rock-salt-structured MgO with Mg-site Be substitution (1 in 16 f.u.), (001) film clamped to the lattice of VN, space group Cm, pseudocubic axes a ≤ b by LDA (remark: the same calculation in PBEsol on the r2SCAN+rVV10 structure missed its lab check) => high-frequency dielectric constant along a 3.08, ε$_∞$ (E ∥ b) 3.08, c-axis electronic dielectric constant 3.16
O-covered Ir(111) (0.25 ML, fcc sites, 2×2), N atom (in C10H28N5Ta; bonded to 2 C and Ta; N-C 1.32 to 1.47 Å, N-Ta 2.23 Å) of reacted Ta(NMe2)5 (split into C10H28N5Ta (on Ir and O) and 2 × H (on Ir)), adsorbate coverage of 0.98 per nm² by RPBE ΔSCF on r2SCAN+rVV10 geometries (remark: not checked against measurements; other products may be lower) => N 1s core-level shift with respect to the mean of the nonequivalent N sites bound to 2 C and Ta in gaseous PDMAT after adding the adsorbate-free surface's work function 0.20 eV
Ti$_5$Si$_3$ (P6$_3$/mcm, no. 193), ideal stoichiometry by r2SCAN + transition-state theory with r2SCAN vibrations (remark: this method missed its lab check on diffusion in compounds; a lower path may exist; uses lower magnetic states in which it wasn't relaxed) => in-plane (basal) diffusion activation energy Q at 300 °C for net transport of entire formula units (not tracer diffusion) 6.21 eV, base-10 logarithm of the in-plane (basal) formula-unit diffusion coefficient for net, non-tracer transport, in cm²/s, at 100 °C -81.1, base-10 logarithm of the in-plane (basal) formula-unit diffusion coefficient for net, non-tracer transport, in cm²/s, at 300 °C -51.9, base-10 logarithm of the in-plane (basal) formula-unit diffusion coefficient for net, non-tracer transport, in cm²/s, at 400 °C -43.8, frequency factor for net diffusion of entire formula units perpendicular to the c axis (not tracer diffusion) 500 cm²/s, ΔV* of the net-transport diffusivity of whole formula units (not tracer), in the basal plane 0.38 atomic volumes
Zn/F co-substituted rutile TiO$_2$ (1 Ti-site Zn and 2 O-site F per 8 f.u.), lowest arrangement found, stress-free, space group C2/m, the ideal rutile cell's axes a ≤ b, single domain at 0 K and fixed strain by LDA (remark: the same calculation in r2SCAN+rVV10 missed its lab check; undoped rutile TiO2 comes out much too soft) => mean static dielectric constant ε$_0$ 88.4, a-axis static dielectric constant 87.5, b-axis static dielectric constant 87.5, c-axis static dielectric constant 90.2
low-density amorphous InGaZnO$_4$ (5.53 g/cm³), O atom (bonded to 2 Ga and 1 Zn; 3.41 Å from the defect) at interstitial H (charge -1; as a hydroxyl; nearest metals Zn at 2.3 Å, In at 2.5 Å, In at 2.6 Å, In at 3.0 Å and Ga at 3.5 Å) by r2SCAN (remark: such values missed their lab check; a learned potential made the glass; metals trap two of the electrons, and in HSE06 such forms are almost never as stable as charge +1; includes a lasting rearrangement of the glass) => C_Q (e²qQ/h) of ¹⁷O 5.24 MHz, η (EFG) 0.35
NMe3 adsorbed on bare α-Al2O3(0001), molecularly adsorbed at 0.73 per nm² by ωB97M-V//r2SCAN+rVV10 => E$_{slab}$+ads − E$_{slab}$ − E$_{ads}$,free -2.34 eV
N in place of one Si atom in the top plane of the Si-terminated TaSi2(10-12) surface, N relaxes off the site by BEEF-vdW on rescaled rev-vdW-DF2 geometries (remark: the same calculation in rev-vdW-DF2 missed its lab check on pure metals) => formation energy of substitutional N at the Si site relative to NH$_3$(g) − 3/2 H$_2$(g) and Si(s) 1.23 eV, ΔE$_{seg}$ (this site minus the equivalent site at 4.2 Å depth) -1.98 eV
5-atom Rh cluster on the W(110) surface, unreacted on the surface by RPBE (remark: the same calculation in r2SCAN+rVV10 missed its lab check) => energy of the heaped or upright form less the flat-lying form 3.19 eV
TaC (Fm-3m, no. 225), platinum diffusion by exchange with a vacancy, C sublattice, paired with V_C, rich limits at the elemental references or the onset of spontaneous vacancy formation, other compounds not considered by optB86b-vdW on r2SCAN geometries (remark: the same calculation in r2SCAN missed its lab check; diffusion in real samples may be far faster) => Q with thermal equilibrium vacancies (Ta-rich limit) 3.24 eV, Q with thermal equilibrium vacancies (C-rich limit) 3.84 eV
a-SiO$_2$ surface with OH coverage of 4.1 nm⁻², etch step (*O)2SiF2 + NH3(g) → (*O)SiF2(NH2) + *OH (NH3 breaking the Si-O back bond; once the site has reacted with 1 HF), 1.45 nm² slab cell, reaction at the Si with starting bonds of 1.57 and 1.58 Å to F and 1.59 and 1.61 Å to O, of which the 1.59 Å one is cleaved by HSE06-D3(BJ)//r2SCAN+rVV10 with a CCSD(T) cluster correction (remark: not checked against measurements; one patch of a glass that a learned potential made; one site of one small amorphous model; the surface is metastable, as it has a lower form) => reactant adsorption energy (negative if bound) -0.78 eV
WC (P-6m2, no. 187), random distribution of Si on the W sublattice, concentration 12% on the tungsten sublattice, 5.9 per 100 sites overall by PBEsol (remark: some light atoms bonded to each other) => calculated density 14.4 g/cm3, (V − V$_{perfect}$)/V$_{perfect}$ at equal number of lattice sites (uncertainty ≥ 0.5 pp) -0.7 %
OH-covered Cu$_2$O(100) (5.6 bridging OH per nm²), a model for native Cu oxide, bis(ethylcyclopentadienyl)ruthenium adsorbed on a full inhibitor layer of (dimethylamino)trimethylsilane (bound by SiMe3(NMe2) + H* → SiC3H9* + C2H7N; 2.8 per nm²), A = 1.43 nm² per cell by rev-vdW-DF2//r2SCAN+rVV10 (remark: not checked against measurements) => adsorption energy of the intact molecule, negative when bound -0.63 eV